Computed values

orthorhombic MgSiPSb (space group #24) | MACE-MPA-0+D3(BJ) (machine-learned potential) | VRH shear modulus G: 19.04 GPa | VRH Young's modulus: 51.92 GPa | Hill-averaged Poisson ratio: 0.364 | longitudinal sound speed in the polycrystalline material: 5.025 km s⁻¹ | shear sound speed (polycrystalline): 2.326 km s⁻¹ | Debye temperature from elastic constants: 269.7 K
tetragonal Na4OBrI (space group #107) | MACE-MPA-0 (machine-learned potential) | VRH shear modulus G: 10.61 GPa | VRH Young's modulus: 26.49 GPa | single-crystal elastic constant C11: 43.19 GPa | single-crystal elastic constant C12: 9.12 GPa | single-crystal elastic constant C13: 8.37 GPa | single-crystal elastic constant C33: 25.17 GPa
monoclinic K2SnHfSe4 (space group #10) | SOGGA | VRH shear modulus G: 24.50 GPa | VRH Young's modulus: 60.66 GPa | Hill-averaged Poisson ratio: 0.238 | longitudinal sound speed in the polycrystalline material: 3.662 km s⁻¹ | shear sound speed (polycrystalline): 2.147 km s⁻¹ | Debye temperature from elastic constants: 236.2 K
trigonal InGa5P5As (space group #156) | PET-OMat-S+D3(BJ) (machine-learned potential) | VRH shear modulus G: 42.38 GPa | VRH Young's modulus: 107.0 GPa | single-crystal elastic constant C11: 138.5 GPa | single-crystal elastic constant C12: 46.32 GPa | single-crystal elastic constant C13: 38.19 GPa | single-crystal elastic constant C33: 155.4 GPa
BaSbAs (space group Amm2) | PET-MAD-S 1.6 (machine-learned potential) | VRH shear modulus G: 21.46 GPa | VRH Young's modulus: 53.85 GPa | Hill-averaged Poisson ratio: 0.254 | longitudinal sound speed in the polycrystalline material: 3.387 km s⁻¹ | shear sound speed (polycrystalline): 1.944 km s⁻¹ | Debye temperature from elastic constants: 201.3 K
tetragonal magnesium boron nitride (Mg3BN3) (space group #123), under 5 GPa pressure | PBEsol | VRH shear modulus G: 47.01 GPa | VRH Young's modulus: 126.7 GPa | single-crystal elastic constant C11: 310.0 GPa | single-crystal elastic constant C12: 40.03 GPa | single-crystal elastic constant C13: 62.74 GPa
tetragonal Ir3ZnGa2 (space group #123) | MACE-MPA-0 (machine-learned potential) | VRH shear modulus G: 75.04 GPa | VRH Young's modulus: 203.1 GPa | single-crystal elastic constant C11: 309.7 GPa | single-crystal elastic constant C12: 197.6 GPa | single-crystal elastic constant C13: 193.2 GPa | single-crystal elastic constant C33: 293.7 GPa
rhombohedral BaSrPdMg (space group #160) | PET-OMat-S (machine-learned potential) | VRH shear modulus G: 8.41 GPa | VRH Young's modulus: 22.62 GPa | single-crystal elastic constant C11: 42.47 GPa | single-crystal elastic constant C12: 27.35 GPa | single-crystal elastic constant C13: 14.86 GPa | single-crystal elastic constant C33: 29.30 GPa
chalcopyrite ZnSiSb2 | PET-OMAD-S (machine-learned potential) | VRH shear modulus G: 30.47 GPa | VRH Young's modulus: 76.41 GPa | single-crystal elastic constant C11: 79.24 GPa | single-crystal elastic constant C12: 37.82 GPa | single-crystal elastic constant C13: 38.38 GPa | single-crystal elastic constant C33: 78.15 GPa
rhombohedral CsLi2Sb (space group #166) | PET-MAD-S 1.6 (machine-learned potential) | VRH shear modulus G: 12.22 GPa | VRH Young's modulus: 29.73 GPa | single-crystal elastic constant C11: 57.53 GPa | single-crystal elastic constant C12: 7.58 GPa | single-crystal elastic constant C13: 2.02 GPa | single-crystal elastic constant C33: 29.01 GPa
orthorhombic InBPAs (space group #25) | PET-OMat-S (machine-learned potential) | VRH shear modulus G: 25.27 GPa | VRH Young's modulus: 68.67 GPa | Hill-averaged Poisson ratio: 0.358 | HV (empirical estimate): 3.816 GPa | longitudinal sound speed in the polycrystalline material: 4.797 km s⁻¹ | shear sound speed (polycrystalline): 2.253 km s⁻¹
triclinic TiNbSi4 (space group #2) | MACE-MPA-0 (machine-learned potential) | VRH shear modulus G: 90.26 GPa | VRH Young's modulus: 228.6 GPa | Γ-point frequency of the computational cell's topmost phonon branch: 388.6 cm⁻¹ | enthalpy of mixing ΔH_mix from the Cmcm end members NbSi2 and TiSi2: -15.53 meV/atom | Hill-averaged Poisson ratio: 0.266 | longitudinal sound speed in the polycrystalline material: 7.696 km s⁻¹